First-principles data

Rb2PbGe2Se4 (space group C2/m) | PBEsol | electron effective mass 0.28 mₑ
Ba5SrS5O (space group Cm) | r²SCAN (remark: doubtful) | electron effective mass 0.49 mₑ
ordered CuIn0.25Ga0.25Al0.5S2 (space group Amm2) | PBEsol+D3(BJ) | electron effective mass 0.16 mₑ
Sn2PtS6 (space group C2/m) | GLLB-SC | electron effective mass 0.48 mₑ
HBiSe2O6 (space group Cc), 2D slab, 3 layers | rVV10 | electron effective mass 2.25 mₑ
cubic spinel Zn2GeO4 (space group Fd-3m) | HSE06 | electron effective mass 0.26 mₑ
LaScO3 (space group P-6m2) | PBEsol | electron effective mass 0.50 mₑ
BeZnGe2As4 (space group I-4) | PBEsol | electron effective mass 0.20 mₑ
Rb2KOCl (space group Cmcm) | r²SCAN | electron effective mass 0.42 mₑ
YAgS2 (space group P2/m) | r²SCAN (remark: doubtful) | electron effective mass 0.81 mₑ
AgInGeO4 (space group I-4) | PBEsol | electron effective mass 0.25 mₑ
ordered ScAl0.5In0.5Se3 (space group Cm) | r2SCAN+D3(BJ) | electron effective mass 0.48 mₑ
ordered CaPbTe1.5S0.5 (space group I4/mmm) | PBEsol | electron effective mass 0.13 mₑ
Mg2HgSe3 (space group Cc) | MS0 | electron effective mass 0.19 mₑ
NiCl2 (space group P63mc), 2D slab, 3 layers | rVV10 | electron effective mass 1.21 mₑ
SiC (space group R3m), 2D slab, 2 layers | HISS | electron effective mass 0.45 mₑ
ordered Cs0.5Rb0.5CaAs (space group P4mm) | PBEsol+D3(BJ) | electron effective mass 0.24 mₑ
In2S2Se (space group R-3m), 2D slab, 1 layer | rVV10 | electron effective mass 0.23 mₑ
BaPb2Zr3O9 (space group C2) | PBEsol (remark: doubtful) | electron effective mass 0.59 mₑ
ordered Cd0.25Hg0.25Zn0.5Se (space group Pm) | LDA (remark: doubtful: the gap is so narrow that the bands may be inverted) | electron effective mass 0.03 mₑ
CsRbV2N4 (space group F-43m) | PBEsol | electron effective mass 0.21 mₑ
ordered Cs0.5Rb1.5AgP0.5As0.5 (space group Pm) | HLE16 | electron effective mass 0.37 mₑ
GeBi2S4 (space group R-3m) | HLE17 | electron effective mass 0.28 mₑ
AcLaS4 (space group Cm) | HSE06 | electron effective mass 0.54 mₑ